Simulation summary

[r2SCAN+rVV10] non-polar orthorhombic (Pbcn) Hf0.5Zr0.5O2 with Ge on 3.12% of the cation sites, stress-free, one quasi-random Zr16Hf15GeO64 cell (remark: not checked against measurements): ΔE vs. Pca2_1 = 70.1 meV per formula unit
[scalar-relativistic CCSD(T)] isolated Sc⁰–Co⁰ atom pair, lowest electronic state found, relative to the separate atoms (remark: not checked against measurements): interaction energy at a separation of 1.1 Å = 30.55 eV, interaction energy at a separation of 1.2 Å = 16.14 eV, interaction energy at a separation of 1.3 Å = 7.564 eV, interaction energy at a separation of 1.4 Å = 2.698 eV, interaction energy at a separation of 1.5 Å = 0.096 eV, interaction energy at a separation of 1.6 Å = -1.159 eV
[rev-vdW-DF2] SiI adsorbed on Ni/Si-terminated NiSi(111): adsorbate net charge from Bader charge analysis = -0.08 e, work-function difference between the surface with and without the adsorbate, one adsorbate per 1.16 nm² = 0.15 eV, wavenumber of the stiffest harmonic adsorbate mode = 362 cm^-1
[PBEsol ΔSCF on HSE06 geometries] Al2O3 film on the As-terminated GaAs(001) substrate, Al atom (bonded to 5 O at 1.86 to 1.95 Å; 2.2 Å into the amorphous Al2O3 from the interface) in a stack (remark: atoms' shifts narrowly missed their lab check; one small model of the interface; the frozen core made Al's shifts 12% off in test molecules): Al 2p core-electron binding energy shift (ΔCEBE), with the a-Al2O3 interior average set to zero = -0.38 eV, initial-state contribution to the Al 2p core-level shift relative to the mean line inside the amorphous Al2O3 = 0.19 eV, total minus initial-state Al 2p core-level shift (both relative to the mean line inside the amorphous Al2O3) = -0.57 eV
[ωB97M-V/SMD//B3LYP-D4] aqueous-phase oxidation of Ge(SiH3)(OH)2-SiH3 (a model cluster for SiGe) with H2O2 at the Ge-Si bond, 6 further explicit waters, etchant at 1 mol/L, multistep oxidation (remark: this method missed its lab check; no saddle was found, so a constrained structure stands in for it): Gibbs free energy of TS2 (Ge–Si bond cleavage) relative to the separated reactants at 25 °C = 44.9 kJ/mol
[TASK] Ga3Ni5 in Cmmm, no. 65, with the a axis shorter than b (remark: not checked against measurements): a-axis ρ₀λ figure of merit in the constant-mean-free-path approximation = 11.1 ×10⁻¹⁶ Ω m², ρλ along the b axis at constant λ = 16.0 ×10⁻¹⁶ Ω m², ρ₀λ product along c (constant mean free path approximation) = 12.5 ×10⁻¹⁶ Ω m², direction-averaged ρ₀λ product (constant mean free path approximation) = 12.9 ×10⁻¹⁶ Ω m²
[r2SCAN] low-density amorphous InGaZnO4 (4.75 g/cm³), O atom (bonded to 2 Ga and 1 Zn; 3.48 Å from the defect) at interstitial H (charge -1; as a hydroxyl; nearest metals Zn at 2.3 Å, In at 2.6 Å, In at 2.7 Å, In at 2.8 Å and Ga at 2.9 Å) (remark: such values missed their lab check; a learned potential made the glass; metals trap two of the electrons, and in HSE06 such forms are almost never as stable as charge +1; includes a lasting rearrangement of the glass; the sign means little, as η is near 1): nuclear quadrupole coupling constant C_Q of ¹⁷O = -5.15 MHz, electric field gradient asymmetry parameter = 0.92
[ωB97M-V//r2SCAN+rVV10] N2O/H:4H-SiC(0001), with each top-layer Si bonded to a single H, coverage 1.02 per nm², intact (remark: not checked against measurements; at best metastable, as a reacted form is lower in r2SCAN+rVV10): adsorption energy, defined as E(adsorbate/surface) − E(surface) − E(free adsorbate) = -0.15 eV
[harmonic transition-state theory on rev-vdW-DF2] CH2NH* → CH2N* + H* on Ru/Si-terminated RuSi(110) with the CsCl structure (remark: this method missed its lab check on barriers): log10 of the forward rate constant in s⁻¹ at 200 °C = 6.1, log10 of the forward rate constant in s⁻¹ at 300 °C = 7.4, log10 of the forward rate constant in s⁻¹ at 400 °C = 8.3, log10(k_rev/s⁻¹) at 300 °C, per site at unit coverages = 2.8, log10 of the reactive sticking probability at 300 °C = -0.4
[r2SCAN+rVV10] a-SiO2, reaction Si-O + CH3OH → Si-OCH3 + H-O of one molecule with one Si-O bond, at one 1.63 Å bond picked for a low transition state, with the attacked Si bonded to 4 O, and the leaving O to 2 Si at an angle of 125° to the bond, at the transition state (remark: a learned potential made the glass): magnitude of the imaginary frequency with all other glass atoms fixed = 865 cm^-1, Si(attacked)–O(leaving) distance = 1.90 Å, d(Si–O) between the attacked atom and the O from the molecule = 1.74 Å, distance d(O–H) between the molecule's O and the H being transferred = 1.21 Å, O···H distance (leaving atom to transferred atom) = 1.20 Å
[LAK on r2SCAN geometries] amorphous indium-gallium oxide (2:1 In:Ga), O atom (bonded to 3 In and 1 Ga; 2.87 Å from the defect) at interstitial H (charge -1; as H on metal; nearest metals In at 1.8 Å, In at 2.2 Å, Ga at 2.3 Å, In at 2.6 Å and Ga at 3.5 Å) (remark: such values missed their lab check; a learned potential made the glass; usually not the lowest form at this charge): nuclear quadrupole coupling constant C_Q of ¹⁷O = 3.19 MHz
[PBE0-D3(BJ)//ωB97X-D3(BJ)] the gas-phase dissociative electron attachment e⁻ + CdBr → Cd + Br⁻ (remark: not checked against measurements): 0 K thermochemical limit for the reaction = -1.66 eV
[r2SCAN+rVV10//rev-vdW-DF2] the reaction RuCl* → Ru* + Cl* on Ru(0001) (remark: this method puts whole depositions too far uphill): ΔE of reaction with adsorbates at infinite separation = -0.18 eV
[r2SCAN] polar orthorhombic (Pca21) ZrO2 with Ca on 3.12% of the cation sites and Mo on 3.12% of the cation sites, stress-free, one quasi-random Zr30CaMoO64 cell (remark: not checked against measurements): bulk modulus K (VRH) = 172 GPa, G_VRH = 98 GPa
[harmonic transition-state theory on optB88-vdW//rev-vdW-DF2] CO* → C* + O* on Co/Si-terminated CoSi(100) (remark: the same calculation in rev-vdW-DF2 missed its lab check on barriers; the surface itself rearranges): log10(k_rev/s⁻¹) at 300 °C, per site at unit coverages = 0.9
[r2SCAN] polar Pca2₁ HfO2 containing Mg on 3.12% of cation sites together with compensating O-site vacancies on 1.56% of O sites, (001) film at 0% biaxial strain, one quasi-random Hf31MgO63 cell, uniform polarization reversal through the tetragonal structure (remark: the same calculation in r2SCAN+rVV10 missed its lab check; the tetragonal structure is distorted; real films switch at far lower fields): intrinsic E_c from the steepest slope of the path (forward) = 18.1 MV/cm, intrinsic coercive field for backward switching, from the steepest slope of the energy path = 14.7 MV/cm
[scalar-relativistic r2SCAN] neutral Fe atom interacting with a second neutral Fe atom in vacuum, lowest electronic state found, spin-unrestricted: S² expectation value at an internuclear distance of 0.25 Å = 2.01, S² expectation value at an internuclear distance of 0.3 Å = 2.00, S² expectation value at an internuclear distance of 0.35 Å = 2.01, S² expectation value at an internuclear distance of 0.4 Å = 2.01, S² expectation value at an internuclear distance of 0.45 Å = 0.00, S² expectation value at an internuclear distance of 0.5 Å = 0.00
[r2SCAN] Zr substituting for Ni at the Σ3 (112)[1-10] symmetric tilt grain boundary in CsCl-type NiAl, substituting for Ni 2.4 Å from the boundary plane, one solute atom per 0.80 nm² (remark: not checked against measurements): segregation energy relative to a substitutional site in bulk NiAl (negative = favorable segregation) = -0.15 eV
[HSE06-D3(BJ)//r2SCAN+rVV10] clean Si(001)-2×1, with its top layer of Ge, reaction GaCH3(g) → GaCH3* (adsorption of a growth species), 2.36 nm² cell (remark: its k-points omit Γ, so the gap may be too wide): computed gap of the thin slab with its surface states (before adsorption) = 1.27 eV, highest occupied level of the slab (before adsorption, relative to vacuum) = -5.48 eV, lowest unoccupied level of the slab (before adsorption, relative to vacuum) = -4.21 eV, computed gap of the thin slab with its surface states (with the molecule adsorbed) = 1.17 eV, highest occupied level of the slab (with the molecule adsorbed, relative to vacuum) = -5.22 eV, lowest unoccupied level of the slab (with the molecule adsorbed, relative to vacuum) = -4.05 eV
[B2GP-PLYP-D3(BJ)//ωB97X-D3(BJ)] gas-phase dissociative electron attachment e⁻ + BH2(OMe) → BH2⁻ + OCH3 (remark: not checked against measurements; a ground state's spin is unsure): 0 K thermochemical limit for the reaction = 5.81 eV
[r2SCAN+rVV10//rev-vdW-DF2] MoF6* + H* → MoF5* + HF* step on the (111) surface of Mo (remark: the same calculation in rev-vdW-DF2 missed its lab check; only an estimate, as no saddle converged; further bonds break past the saddle): activation barrier with respect to the separately adsorbed reactants = 0.02 eV
[r2SCAN + T-matrix and Boltzmann transport] ZB gallium arsenide, point defect La(Ga), neutral, La relaxed off the site, 1e20 defects/cm³ (remark: this method missed its lab check; rough, as an atom is too loosely held to be harmonic): κ_L (300 K, boundary MFP 20 nm) = 4.88 W m-1 K-1, κ_L (300 K, boundary MFP 100 nm) = 8.39 W m-1 K-1, κ_L (300 K, boundary MFP 1000 nm) = 12.0 W m-1 K-1
[transition-state theory on rev-vdW-DF2//r2SCAN+rVV10 (no better than guessing on published processes)] bare TiN(100) versus amorphous SiO2 with 4.1 OH per nm², initial uptake of MoCl5 after the inhibitor benzotriazole (100 Pa; a layer with a one-molecule gap in each cell wherever it stays), precursor at 10 Pa (remark: this method missed its lab check on sticking probabilities; first steps on ideal surfaces, not a film's selectivity; one patch of a glass that a learned potential made; the slab has a lower form; this approach missed its lab check on selectivity; uptake on SiO2 may be too low; uptake on TiN(100) is rough): log₁₀(r(TiN(100))/r(SiO2)), T = 250 °C = -10.0
[DD-RSH-CAM] MgO in Fm-3m, K on Mg's site (remark: the host's gap may be too wide; this method missed its lab check): E(−/0) - E_VBM = 2.03 eV, E_CBM - E(−/0) = 6.50 eV
[r2SCAN+rVV10//rev-vdW-DF2] the reaction SiH3CH3* → SiH2CH3* + H* on Ni-terminated δ-Ni2Si(100) (axes b < a < c) (remark: the same calculation in rev-vdW-DF2 missed its lab check; it probably has a faster way to split): forward activation barrier from the adsorbed reactant = 0.22 eV, transition-state energy referenced to the vapor-phase reactant = -1.88 eV
[a collision-limit estimate on CCSD(T)//PBE0-D3(BJ) with Lindemann falloff] the gas-phase reaction CF3CHCHC(CF3)O → CF3CHCHCO + CF3 (remark: not checked against measurements): upper-limit log10 k (k in s⁻¹) at 300 °C with 100 Pa of N2 as bath gas = -10.6
[scalar-relativistic r2SCAN] isolated Be⁰–Lu⁰ atom pair, lowest electronic state found, spin-unrestricted: S² expectation value at an internuclear distance of 0.45 Å = 0.81, S² expectation value at an internuclear distance of 0.5 Å = 0.79, S² expectation value at an internuclear distance of 0.6 Å = 0.77, S² expectation value at an internuclear distance of 0.7 Å = 0.76, S² expectation value at an internuclear distance of 0.8 Å = 0.76, S² expectation value at an internuclear distance of 0.9 Å = 0.76
[rev-vdW-DF2 on r2SCAN+rVV10 geometries] amorphous SiO2 with one OH group to six Si (modelled as Si36O75H6), reaction Si-O + H2 → Si-H + H-O of one molecule with one Si-O bond, at one 1.63 Å bond picked for a low product, with the attacked Si bonded to 4 O, and the leaving O to 2 Si at an angle of 125° to the bond (remark: not checked against measurements; the glass is a bond-switching model): energy of the pre-reaction complex relative to the gas-phase molecule and the bare glass = 0.25 eV
[RPBE//rev-vdW-DF2] reaction RhCp(CO)* → Rh(Cp)* + CO* on Si-terminated MnP-type RhSi(011) (axes b < a < c) (remark: the top lies below the separated reactants or products): forward activation barrier from the adsorbed reactant = -0.01 eV
[ωB97M-V/C-PCM//B3LYP-D4] Si-Si bond cleavage in SiH2(OH)-SiF3 (a cluster model of silicon) by HF2⁻ in aqueous solution, 3 further explicit waters, etchant at 1 mol/L, associative path (remark: this method missed its lab check; the change with temperature is unreliable): log10 of the Eyring rate constant per bond (s⁻¹) at 80 °C and 1 M etchant = 8.3
[r2SCAN ΔSCF on HSE06 geometries] Al2O3 film on the Al0.25Ga0.75N(0001) substrate, Ga atom (bonded to 4 N at 1.95 to 1.97 Å; 1.6 Å into the Al0.25Ga0.75N from the interface at the N face (000-1) of Al0.25Ga0.75N) in a stack (remark: atoms' shifts narrowly missed their lab check; one small model of the interface; the glass has partly ordered): Ga 2p BE shift (reference: mean peak position inside the Al0.25Ga0.75N) = 0.06 eV
[RPBE] N solute atom at the Σ3 (112) symmetric tilt grain boundary about [1-10] in fcc Rh, one solute atom per 0.71 nm² (remark: only its sign in r2SCAN was checked against measurements): Rice-Wang embrittlement energy per solute atom, signed negative for embrittlers and positive for cohesion enhancers, solute not redistributed after cleavage = -1.14 eV